{"formula": "gaseous [VMe4]2", "xc": "PBE0-D3(BJ)", "remark": "a ground state's spin is unsure", "electric dipole moment [D]": 0.03, "orbital energy of the HOMO [eV]": -6.38, "calculated HOMO-LUMO energy gap [eV]": 4.23, "zero-point vibrational correction [kJ mol⁻¹]": 721.4, "S°(298 K) [J/(mol K)]": 671, "ω of the strongest IR band (harmonic) [1/cm]": 595}
{"formula": "gaseous GaH3(C2H4)", "xc": "PBE0-D3(BJ)", "electric dipole moment [D]": 2.34, "orbital energy of the HOMO [eV]": -8.03, "calculated HOMO-LUMO energy gap [eV]": 7.03, "zero-point vibrational correction [kJ mol⁻¹]": 193.1, "S°(298 K) [J/(mol K)]": 320, "ω of the strongest IR band (harmonic) [1/cm]": 722}
{"formula": "gaseous Ni(CO)2(PH3)", "case": "name: dicarbonyl(phosphine)nickel", "xc": "ωB97M-V without VV10//ωB97X-D3(BJ)", "μ [D]": 2.88}
{"formula": "an isolated pair of neutral V and Zn atoms", "case": "lowest electronic state found, positive if the Zn end is positive", "xc": "scalar-relativistic r2SCAN", "electric dipole moment at an internuclear distance of 0.25 Å [D]": -0.31, "electric dipole moment at an internuclear distance of 0.3 Å [D]": 0.52, "electric dipole moment at an internuclear distance of 0.35 Å [D]": -2.05, "electric dipole moment at an internuclear distance of 0.4 Å [D]": -3.21, "electric dipole moment at an internuclear distance of 0.45 Å [D]": -3.55, "electric dipole moment at an internuclear distance of 0.5 Å [D]": -3.12}
{"formula": "gaseous InHBr", "case": "name: bromohydridoindium", "xc": "ωB97M-V without VV10//ωB97X-D3(BJ)", "μ [D]": 2.63}
{"formula": "gaseous S(NMe2)", "xc": "PBE0-D3(BJ)", "electric dipole moment [D]": 3.12, "orbital energy of the HOMO [eV]": -5.75, "calculated HOMO-LUMO energy gap [eV]": 3.49, "zero-point vibrational correction [kJ mol⁻¹]": 216.2, "S°(298 K) [J/(mol K)]": 314, "ω of the strongest IR band (harmonic) [1/cm]": 3020}
{"formula": "gaseous [BEtCl2]2", "xc": "PBE0-D3(BJ)", "electric dipole moment [D]": 0.01, "orbital energy of the HOMO [eV]": -8.83, "calculated HOMO-LUMO energy gap [eV]": 7.47, "zero-point vibrational correction [kJ mol⁻¹]": 379.4, "S°(298 K) [J/(mol K)]": 513, "ω of the strongest IR band (harmonic) [1/cm]": 915}
{"formula": "gaseous MoH2CpCl", "xc": "ωB97X-D3(BJ)", "dipole moment μ [D]": 3.73}
{"formula": "gaseous Ga(C5Me5)", "case": "name: (pentamethylcyclopentadienyl)gallium", "xc": "ωB97M-V without VV10//ωB97X-D3(BJ)", "μ [D]": 0.84}
{"formula": "isolated neutral Li–Cu atom pair", "case": "sign convention: + for a positive Cu end, state: lowest found", "xc": "scalar-relativistic r2SCAN", "electric dipole moment at an internuclear distance of 1.3 Å [D]": -3.55, "electric dipole moment at an internuclear distance of 1.4 Å [D]": -3.56, "electric dipole moment at an internuclear distance of 1.5 Å [D]": -3.62, "electric dipole moment at an internuclear distance of 1.6 Å [D]": -3.72, "electric dipole moment at an internuclear distance of 1.8 Å [D]": -4.00}
{"formula": "gaseous CrCp2", "xc": "PBE0-D3(BJ)", "remark": "a ground state's spin is unsure", "electric dipole moment [D]": 0.00, "orbital energy of the HOMO [eV]": -4.32, "calculated HOMO-LUMO energy gap [eV]": 3.59, "zero-point vibrational correction [kJ mol⁻¹]": 440.5, "S°(298 K) [J/(mol K)]": 405, "ω of the strongest IR band (harmonic) [1/cm]": 786}
{"formula": "gaseous Al(MeCp)Cl2", "xc": "ωB97X-D3(BJ)", "dipole moment μ [D]": 4.40}
{"formula": "gaseous SnBr", "xc": "PBE0-D3(BJ)", "remark": "spin-orbit coupling is treated only roughly", "electric dipole moment [D]": 2.39, "orbital energy of the HOMO [eV]": -5.00, "calculated HOMO-LUMO energy gap [eV]": 1.80, "zero-point vibrational correction [kJ mol⁻¹]": 1.5, "S°(298 K) [J/(mol K)]": 265, "ω of the strongest IR band (harmonic) [1/cm]": 243}
{"formula": "gaseous cyclo[C(CH2CH3)CH2CH2CH2CH]", "xc": "PBE0-D3(BJ)", "dipole moment μ [D]": 0.32, "E(HOMO) [eV]": -6.52, "calculated HOMO–LUMO energy gap [eV]": 6.37, "vibrational energy at 0 K [kJ mol⁻¹]": 455.7, "S°(298 K) [J/(mol K)]": 354}
{"formula": "isolated neutral Sn–Re atom pair", "case": "sign convention: + for a positive Re end, state: lowest found", "xc": "scalar-relativistic r2SCAN", "electric dipole moment at an internuclear distance of 0.4 Å [D]": 0.19, "electric dipole moment at an internuclear distance of 0.45 Å [D]": 2.79, "electric dipole moment at an internuclear distance of 0.5 Å [D]": 1.31, "electric dipole moment at an internuclear distance of 0.6 Å [D]": 2.86, "electric dipole moment at an internuclear distance of 0.7 Å [D]": 1.97, "electric dipole moment at an internuclear distance of 0.8 Å [D]": 1.76}
{"formula": "gaseous GeI4", "case": "name: germanium tetraiodide", "xc": "ωB97M-V without VV10//ωB97X-D3(BJ)", "μ [D]": 0.01}
{"formula": "gaseous Al2(C12H22N2Si2)(Me)4 (C12H22N2Si2 has SMILES C[Si](C)(C)[N-]c1ccccc1[N-][Si](C)(C)C)", "case": "from the crystal with space group P2/c, 2 formula units per primitive cell", "xc": "rev-vdW-DF2", "dipole moment μ [D]": 0.83, "mean r(Al–C) [Å]": 1.971, "mean r(Al–N) [Å]": 2.019}
{"formula": "gaseous AsH2(tBu)", "xc": "PBE0-D3(BJ)", "electric dipole moment [D]": 1.11, "orbital energy of the HOMO [eV]": -7.02, "calculated HOMO-LUMO energy gap [eV]": 6.68, "zero-point vibrational correction [kJ mol⁻¹]": 359.8, "S°(298 K) [J/(mol K)]": 355, "ω of the strongest IR band (harmonic) [1/cm]": 2185}
{"formula": "isolated neutral N–K atom pair", "case": "sign convention: + for a positive K end, state: lowest found", "xc": "scalar-relativistic r2SCAN", "electric dipole moment at an internuclear distance of 0.1 Å [D]": 2.61, "electric dipole moment at an internuclear distance of 0.125 Å [D]": 2.24, "electric dipole moment at an internuclear distance of 0.15 Å [D]": 1.88, "electric dipole moment at an internuclear distance of 0.2 Å [D]": 1.40, "electric dipole moment at an internuclear distance of 0.25 Å [D]": 1.12, "electric dipole moment at an internuclear distance of 0.3 Å [D]": 0.84}
{"formula": "an isolated pair of neutral K and Ca atoms", "case": "lowest electronic state found, positive if the Ca end is positive", "xc": "scalar-relativistic r2SCAN", "electric dipole moment at an internuclear distance of 1.1 Å [D]": 0.06, "electric dipole moment at an internuclear distance of 1.2 Å [D]": 0.18, "electric dipole moment at an internuclear distance of 1.3 Å [D]": -0.03, "electric dipole moment at an internuclear distance of 1.4 Å [D]": -0.33, "electric dipole moment at an internuclear distance of 1.5 Å [D]": -0.73, "electric dipole moment at an internuclear distance of 1.6 Å [D]": -1.18}
{"formula": "gaseous WH(HCOO)Cp2", "xc": "ωB97X-D3(BJ)", "dipole moment μ [D]": 3.75}
{"formula": "gaseous B(NHMe)3", "xc": "PBE0-D3(BJ)", "electric dipole moment [D]": 0.48, "orbital energy of the HOMO [eV]": -6.07, "calculated HOMO-LUMO energy gap [eV]": 5.89, "zero-point vibrational correction [kJ mol⁻¹]": 444.6, "S°(298 K) [J/(mol K)]": 403, "ω of the strongest IR band (harmonic) [1/cm]": 1557}
{"formula": "gaseous GaMe2(NH2)", "case": "name: amidodimethylgallium", "xc": "ωB97M-V without VV10//ωB97X-D3(BJ)", "μ [D]": 0.12}
{"formula": "gaseous GaH2Cl", "case": "name: chlorodihydridogallium", "xc": "ωB97M-V without VV10//ωB97X-D3(BJ)", "μ [D]": 2.03}
{"formula": "gaseous HfH2", "case": "name: hafnium dihydride", "xc": "ωB97M-V without VV10//ωB97X-D3(BJ)", "remark": "spin-contaminated", "μ [D]": 1.41}
{"formula": "an isolated pair of neutral In and Pb atoms", "case": "lowest electronic state found, positive if the Pb end is positive", "xc": "scalar-relativistic r2SCAN", "electric dipole moment at an internuclear distance of 2.6 Å [D]": -0.50}
{"formula": "isolated neutral Ga–Lu atom pair", "case": "sign convention: + for a positive Lu end, state: lowest found", "xc": "scalar-relativistic r2SCAN", "electric dipole moment at an internuclear distance of 2.4 Å [D]": 1.84}
{"formula": "gaseous HfCl3(OSiH3)", "case": "name: trichloro(siloxo)hafnium", "xc": "ωB97M-V without VV10//ωB97X-D3(BJ)", "μ [D]": 1.90}
{"formula": "gaseous InF3(py)", "case": "name: trifluoro(pyridine)indium", "xc": "ωB97M-V without VV10//ωB97X-D3(BJ)", "μ [D]": 8.85}
{"formula": "gaseous AlCl(OiPr)", "case": "name: chloro(isopropoxo)aluminium", "xc": "ωB97M-V without VV10//ωB97X-D3(BJ)", "μ [D]": 1.22}
{"formula": "gaseous ScMe", "case": "name: methylscandium", "xc": "ωB97M-V without VV10//ωB97X-D3(BJ)", "remark": "spin-contaminated", "μ [D]": 1.30}
{"formula": "gaseous BCl3(NCMe)", "case": "NCMe: acetonitrile", "xc": "PBE0-D3(BJ)", "electric dipole moment [D]": 9.49, "orbital energy of the HOMO [eV]": -7.71, "calculated HOMO-LUMO energy gap [eV]": 6.25, "zero-point vibrational correction [kJ mol⁻¹]": 145.6, "S°(298 K) [J/(mol K)]": 383, "ω of the strongest IR band (harmonic) [1/cm]": 794}